Formula; Case; Functional; Remark; Result
clean TiN(100); "surface Ti atom (bonded to 5 N, and to N of the adsorbate; 0.1 Å above the adsorbate-free surface's top heavy atom; one of 4 alike) beside the adsorbed product of the step Hf(NMe2)3* → Hf(NMe2)2* + NMe2* (earlier: Hf(NMe2)4 dissociates at its bond to NMe2), adsorbed at a surface density of 0.86 × 10¹⁴ per cm²"; RPBE ΔSCF on r²SCAN+rVV10 geometries; "its lab check passed, but had no case like this; the program warned about the relaxation's electronic state; the product may have lower forms"; Ti 2p3/2 core-level shift with respect to the substrate line 0.08 eV
pristine (001) facet of C54-type TiSi2; "surface Ti atom (bonded to 8 Si, and to C of the adsorbate; 0.1 Å below the adsorbate-free surface's top heavy atom; one of 2 alike) beside intact adsorbed CF, adsorbed at a surface density of 0.64 × 10¹⁴ per cm²"; r²SCAN ΔSCF on r²SCAN+rVV10 geometries; "its lab check passed, but had no case like this; the thin slab distorts; the surface is metastable, as it has a lower form; at best metastable, as a reacted form is lower"; "Ti 2p3/2 core-level shift with respect to the substrate line 0.43 eV; initial-state part of BE(Ti 2p3/2) − BE(substrate Ti 2p3/2) 0.73 eV; ΔBE_final(Ti 2p3/2) vs. substrate peak -0.30 eV"